First-principles data

H_i in a-In-Zn-O (In:Zn = 1:3), 153-atom sample no. 3, Fermi level at the conduction band minimum, against ½H2 | hybrid DFT (HSE06) (remark: a learned potential made the glass; the activation energy is too high, to judge by measurements) | lowest formation energy plus long-range migration barrier (charge +1): -0.14 eV